First-principles data

formula & system & theory & remark & result \\
\hline
a single B adatom on Au(111) & - & transition-state theory on RPBE with r²SCAN+rVV10's prefactor & the same calculation in r2SCAN+rVV10 missed its lab check on barriers & single-path hopping rate in the most favourable direction at 25 °C 6.5e+11 s⁻¹ \\
hydroxylated (-111) face of monoclinic-phase ZrO2 bearing 4.5 bridging OH groups per square nanometer & Si atom (bonded to 2 H and N, and to 2 O of the surface) of intact adsorbed SiH3(NiPr2), at a coverage of 0.75/nm² & PBEsol ΔSCF on r²SCAN+rVV10 geometries & not checked against measurements; a bond of the surface opens & ΔE_B(Si 2p3/2) relative to gaseous SiH3(NiPr2) (reference Si bound to 3 H and N) -1.01 eV \\
reactant complex of the gas-phase reaction MoH2Cp2 + Si(NH2)(OSiH3)3 → MoH2(NH2)Cp + Si(OSiH3)3(cyclo[CHCHCHCHCH]) & singlet; second reactant: a molecular model of an amino group on oxide; surface modeled: silicon oxynitride & ωB97X-D3(BJ) & - & separation of the silicon and carbon atoms between which the reaction forms a bond 3.86 Å; Si-C MBO (bond formed on reaction) 0.00 \\
nitrogen vacancy near the HfO2/GaN(0001) interface & 6.2 Å into the GaN from interface 2, the N face, (000-1), of GaN against HfO2, total charge +2, reaction: H in the N vacancy → the vacancy + H on a nearby anion & HISS & one path at one site in one model; an end point may not be fully relaxed; a higher saddle may be missing; not checked against measurements & forward barrier height 2.50 eV \\
diamond-cubic germanium & defect pair of a substitutional S atom and a substitutional S atom, most stable geometry for each charge state & HSE & - & lowest eigenvalue of the elastic dipole tensor in charge state +2, with the Fermi level at the VBM (positive for lattice expansion) -3.9 eV; intermediate principal value of the elastic dipole tensor (positive = expansive) for charge state +2, Fermi level at the VBM -3.9 eV; largest principal value of the elastic dipole tensor in charge state +2 with the Fermi level at the VBM (positive for lattice expansion) 14.1 eV \\
the gas-phase dissociative ionization e⁻ + Y(NH2)(OEt)2 → Y(OEt)2⁺ + NH2 + 2 e⁻ & - & r²SCAN-D4//ωB97X-D3(BJ) & not checked against measurements & reaction threshold energy from thermochemistry at 0 K 9.16 eV \\
N2H4 adsorbed on hydroxylated wurtzite ZnO(0001) with 5.6 bridging OH per nm² & adsorbed as the whole molecule, 0.92 per square nanometre & r²SCAN+rVV10 & the slab has an unscreened polarization field; a bond of the surface opens & d_min(N_ads-Zn_surf) 2.13 Å; minimum H-bond length, adsorbate N-H···O (H···acceptor distance) 1.67 Å; largest adsorption-induced change in N-H bond length 0.048 Å; largest change in N–N bond distance upon adsorption 0.024 Å \\
substitutional chlorine impurity (Cl_O) in amorphous In-Ga-Zn-O of composition In:Ga:Zn = 1:1:2 & - & HSE & a learned potential made the glass; not checked against measurements; the sites that gave a value needn't be typical & standard deviation over sites of the Fermi level, counted upwards from the conduction band minimum, at which the ion takes two electrons and parts into a neutral O vacancy and a distant ion (charge +1) 0.24 eV \\